{"compound": "aqueous cleavage of the Zn-O bond of Zn(OH)(H2O)2-OIn(OH)2(H2O) (a cluster model of an oxide of In, Ga, Zn or Sn, such as IGZO or ITO) by acid hydrolysis with H3O⁺", "system": "3 additional explicit water molecules, 1 M etchant, hydrolysis", "method": "r2SCAN-D4/SMD//B3LYP-D4", "remark": "this method missed its lab check; includes the metal's uptake of water; the metal may hold too few waters; forms with a further bridge, which can be much lower, were left out", "Gibbs energy of the reactant complex relative to the separated reactants (25 °C) [kJ/mol]": -57.4, "Gibbs energy of the transition state relative to the separated reactants (Zn-O breaks, 25 °C) [kJ/mol]": -29.1, "Gibbs energy of the product complex relative to the separated reactants (25 °C) [kJ/mol]": -42.7}
{"compound": "vapor-phase elimination of atomic H from C₂H₅F to give CH₂FCH₂", "system": "parent molecule: fluoroethane", "method": "PBE0-D3(BJ)//ωB97X-D3(BJ)", "remark": "not checked against measurements", "bond dissociation energy at 0 K [eV]": 4.20}
{"compound": "reaction CO* → C* + O* on Al-terminated θ-CuAl2(001)", "method": "rev-vdW-DF2", "C-O distance in the transition state (breaking bond) [Å]": 1.87, "magnitude of the transition state's imaginary frequency (rigid slab) [cm-1]": 315, "net Bader charge on the adsorbate in the transition state [e]": -3.04, "zero-point correction to the forward barrier [eV]": -0.04}
{"compound": "diamond cubic elemental silicon", "space_group": "Fd-3m", "system": "tellurium at a substitutional site paired with carbon at a substitutional site, charge 0, atom: Si with 3 Si at 2.32 to 2.35 Å and 1 Te at 2.58 Å, 2.6 Å from the defect", "method": "PBEsol ΔSCF on r2SCAN geometries", "remark": "such values missed their lab check; one k-point can split like atoms by about 0.3 eV; the frozen core may make Si's shifts 10 to 20% too large", "core-level Si 2p binding-energy shift (relative to the perfect crystal) [eV]": 0.42}
{"compound": "non-crystalline In–Ga–Zn oxide with [In]:[Ga]:[Zn] = 2:3:1", "system": "O atom (bonded to 3 In and 1 Zn at 2.13 to 2.22 Å), quenched, defect-free, sample ID 1", "method": "LAK on r2SCAN geometries", "remark": "such values missed their lab check; a learned potential made the glass", "quadrupole coupling C_Q of ¹⁷O [MHz]": 2.32}
{"compound": "the first transition state in the aqueous cleavage of the Zn-O bond of Zn(OH)(H2O)2-OIn(OH)2(H2O) (a cluster model of an oxide of In, Ga, Zn or Sn, such as IGZO or ITO) by HF2⁻", "system": "3 further explicit waters, etchant at 1 mol/L, a path on which the metal first binds the new group; at this point: Zn-F forms", "method": "ωB97M-V/SMD//B3LYP-D4", "Zn-O Wiberg bond order (bond to the leaving group)": 0.15, "intrinsic atomic orbital charge on the central Zn [e]": 1.56, "intrinsic atomic orbital charge on the leaving O [e]": -1.02, "Zn-F Wiberg bond order (forming bond)": 0.04}
{"compound": "4H-carborundum", "system": "antimony substituting for carbon, 4H structure, h site of the C sublattice, defect charge +1, scattering by free carriers omitted, mean over directions", "method": "PBEsol (partly with r2SCAN force constants) + T-matrix and Boltzmann transport", "remark": "the same calculation in r2SCAN missed its lab check on dopants that give free carriers; the defect's scattering is probably a little low; from a small supercell, whose images affect the defect strongly", "lattice thermal conductivity at 300 K (1e17 defects/cm³) [W/(m K)]": 418, "lattice thermal conductivity at 300 K (1e18 defects/cm³) [W/(m K)]": 380, "lattice thermal conductivity at 300 K (1e19 defects/cm³) [W/(m K)]": 286, "lattice thermal conductivity at 300 K (1e20 defects/cm³) [W/(m K)]": 138}
{"compound": "the third transition state in the aqueous cleavage of the Si-N bond of Si(NH2)2F-NHSiH3 (a cluster model of silicon nitride) by HF", "system": "2 further explicit waters, etchant at 1 mol/L, associative path; at this point: H transfer", "method": "ωB97M-V/SMD//B3LYP-D4", "Si-N Wiberg bond order (bond to the leaving group)": 0.51, "intrinsic atomic orbital charge on the central Si [e]": 1.86, "intrinsic atomic orbital charge on the leaving N [e]": -1.00}
{"compound": "isolated neutral Mg–Cs diatomic system", "system": "lowest state found, V(r)/(Z_1Z_2e²/4πε_0r)", "method": "scalar-relativistic r2SCAN", "remark": "not checked against measurements", "screening function (0.5 Å apart)": 0.0653, "screening function (0.6 Å apart)": 0.0468, "screening function (0.7 Å apart)": 0.0337, "screening function (0.8 Å apart)": 0.0240, "screening function (0.9 Å apart)": 0.0175, "screening function (1 Å apart)": 0.0132}
{"compound": "the aqueous oxidation of the Ge-Ge bond of GeH3-GeH3 (a cluster model of germanium) by HO2⁻", "system": "3 further explicit waters, etchant at 1 mol/L, one-step oxidation", "method": "PBE0-D3(BJ)/SMD//B3LYP-D4", "remark": "this method missed its lab check; ωB97M-V's barriers for Ge and SiGe are far above those from measured etch rates", "Gibbs energy barrier at 25 °C (largest rise from the reactants or any minimum reached first) [kJ/mol]": 110.8, "log10 of the Eyring rate per bond in s⁻¹ (25 °C, 1 mol/L of etchant)": -6.6}
{"compound": "baddeleyite-type hafnium(IV) oxide", "system": "carbon substituting for oxygen, charge -1, spin 1/2, on the O site with 4 Hf at a mean 2.20 Å, about C1 symmetry, nucleus: Hf with 6 O at 2.08 to 2.24 Å and 1 C at 2.20 Å, 2.2 Å from the atom with the most spin", "method": "r2SCAN on HSE06 geometries", "remark": "this charge is never the stable one; the isotropic part lacks core polarization", "isotropic ¹⁷⁷Hf hyperfine coupling a [MHz]": -24.6, "axial ¹⁷⁷Hf hyperfine coupling b (A∥ = a + 2b) [MHz]": -0.94}
{"compound": "saturated AlN(10-10) with one Al–NH₂ bond per topmost Al and one N–H bond per topmost N", "system": "band of the N-H stretch of weakly hydrogen-bonded NH bonded to three Al (2 modes per cell) at the reacting site before the step N-H* + HfCl4 → N-HfCl3* + HCl, in-plane cell area of 0.9 nm²", "method": "PBEsol", "remark": "not checked against measurements", "infrared intensity (per cell, field normal to the surface) [km/mol]": 47}
{"compound": "amorphous SiO₂ after drying, with 1.4 free OH/nm² and exposed, strained Si centers", "system": "C atom (in C3H6O; bonded to O and 2 C, and to O of the surface) of reacted acetone (inserted into a surface Si-O bond), adsorbed at a surface density of 0.69 × 10¹⁴ per cm²", "method": "r2SCAN+rVV10", "remark": "one small patch, and a learned potential made the glass; the surface is metastable, as it has a lower form; other products may be lower", "bond length C-O [Å]": 1.44, "bond length C-C [Å]": 1.51, "bond length C-O (to the surface) [Å]": 1.42, "height above the adsorbate-free surface's top heavy atom [Å]": -0.4}
{"compound": "tungsten monocarbide", "space_group": "P-6m2", "system": "copper substituting for carbon", "method": "RPBE on r2SCAN geometries", "remark": "not checked against measurements", "solution energy (against bulk Cu and diamond) [eV]": 6.33}
{"compound": "gaseous RuCl2(CO)4⁺", "system": "doublet, cation of: tetracarbonyldichlororuthenium", "method": "ωB97X-D3(BJ)", "Hirshfeld spin population on each carbonyl ligand": 0.00}
{"compound": "bare (111) face of copper", "system": "pentakis(dimethylamido)tantalum adsorbed on a full inhibitor layer of butanethiol (bound by BuSH → C4H9S* + ½ H2; 6.1 per nm²), less one molecule per cell,, at a gas pressure of 10 Pa, in a 1.48 nm² simulation cell", "method": "transition-state theory on rev-vdW-DF2//r2SCAN+rVV10", "remark": "not checked against measurements; with estimated vibrations", "log10 of the equilibrium fractional coverage by the intact molecule, ignoring reactions (250 °C)": -12.0}
{"compound": "isolated neutral Fe–Sb diatomic system", "system": "lowest state identified, spin-unrestricted SCF", "method": "scalar-relativistic r2SCAN", "expectation value of S² (0.7 Å apart)": 3.76, "expectation value of S² (0.8 Å apart)": 3.76, "expectation value of S² (0.9 Å apart)": 0.76, "expectation value of S² (1 Å apart)": 3.76, "expectation value of S² (1.1 Å apart)": 3.76, "expectation value of S² (1.2 Å apart)": 0.84}
{"compound": "glassy InGaZnO₄", "system": "O atom (bonded to 2 In, 1 Ga and 1 Zn; 2.92 Å from the defect) at an O vacancy holding one H (charge -1; as H on metal; the missing O was bonded to 2 In and 1 Zn; nearest metals In at 1.9 Å, Zn at 2.2 Å, In at 2.2 Å, Ga at 3.3 Å and Ga at 3.6 Å)", "method": "LAK on r2SCAN geometries", "remark": "such values missed their lab check; a learned potential made the glass; it may ionize in a larger cell; metals trap two of the electrons, and in HSE06 such forms are almost never as stable as charge +1; includes a lasting rearrangement of the glass; the sign means little, as η is near 1", "quadrupole coupling C_Q of ¹⁷O [MHz]": -2.05}
{"compound": "intermediate in the aqueous cleavage of the Si-N bond of Si(NHSiH3)3-NH2 (a cluster model of silicon nitride) by HCl", "system": "3 further explicit waters, etchant at 1 mol/L, its parts already together, associative path; at this point: adduct", "method": "B3LYP-D4/C-PCM", "Si-N distance (bond to the leaving group) [Å]": 1.945, "Si-Cl distance (new bond) [Å]": 2.421, "angle between the new bond and the bond to the leaving group [degrees]": 179}
{"compound": "RhSi", "space_group": "Pnma", "system": "interstitial N, under 1 bar each of NH3 and H2, if no compound forms", "method": "PBEsol on rescaled r2SCAN geometries", "remark": "not checked against measurements", "log10 of the solubility in N atoms per host atom (100 °C)": -38.2, "log10 of the solubility in N atoms per host atom (400 °C)": -20.8, "log10 of the solubility in N atoms per host atom (800 °C)": -12.6}
{"compound": "scission of chemisorbed Si₃H₈ into adsorbed SiH₃SiH₂ and adsorbed SiH₃ on CsCl-type RuSi(110) with Ru/Si termination", "method": "harmonic transition-state theory on RPBE//rev-vdW-DF2", "remark": "the barrier may be too low, as DFT didn't follow the whole path; it probably has a faster way to split", "log10 of the reaction probability per collision from the gas (300 °C)": 0.0}
{"compound": "the aqueous cleavage of the Nb-N bond of NbO(OH)2-NHNbO(OH)2 (a cluster model of the oxidised surface of a nitride of Nb) by acid hydrolysis with H3O⁺", "system": "3 further explicit waters, etchant at 1 mol/L, hydrolysis", "method": "ωB97M-V/SMD//B3LYP-D4", "remark": "this method missed its lab check; includes the metal's uptake of water; the metal may hold too few waters; forms with a further bridge, which can be much lower, were left out", "Gibbs energy of the reactant complex relative to the separated reactants (25 °C) [kJ/mol]": -65.1, "Gibbs energy of the product complex relative to the separated reactants (25 °C) [kJ/mol]": -101.7}
{"compound": "amorphous Ga-Zn oxide (Ga:Zn = 5:1)", "system": "metal atom (of those within 4 Å) whose 1s level changes most at interstitial H (charge +1)", "method": "LAK on r2SCAN geometries", "remark": "such values missed their lab check; a learned potential made the glass; some sites include a lasting rearrangement of the glass", "size of the quadrupole coupling C_Q of ⁶⁷Zn (mean over 4 sites where that is Zn) [MHz]": 30.9, "size of the quadrupole coupling C_Q of ⁶⁷Zn (lowest of 4 sites where that is Zn) [MHz]": 13.8, "size of the quadrupole coupling C_Q of ⁶⁷Zn (highest of 4 sites where that is Zn) [MHz]": 46.7, "scatter (1σ) of the size of the quadrupole coupling C_Q of ⁶⁷Zn (over 4 sites where that is Zn) [MHz]": 17.0, "size of the quadrupole coupling C_Q of ⁷¹Ga (mean over 4 sites where that is Ga) [MHz]": 16.1, "size of the quadrupole coupling C_Q of ⁷¹Ga (lowest of 4 sites where that is Ga) [MHz]": 10.2}
{"compound": "bare (0001) face of ruthenium", "system": "reaction Ru(EtCp)2 → C14H17Ru* + H* (by C-H scission; Ru(EtCp)2 = bis(ethylcyclopentadienyl)ruthenium) at a full inhibitor layer of trichloro(propyl)silane (bound by Si(nPr)Cl3 → SiC3H7Cl* + 2 Cl*; 1.3 per nm²), at a gas pressure of 10 Pa, in a 1.57 nm² simulation cell", "method": "transition-state theory on optB88-vdW//r2SCAN+rVV10", "remark": "not checked against measurements; from a constrained structure, not a true saddle; the inhibitors move aside, over an unknown barrier; with estimated vibrations", "log10 of the net rate per site in s⁻¹, ignoring competing reactions (150 °C)": 4.2, "log10 of the net rate per site in s⁻¹, ignoring competing reactions (250 °C)": 4.1, "log10 of the net rate per site in s⁻¹, ignoring competing reactions (350 °C)": 4.1}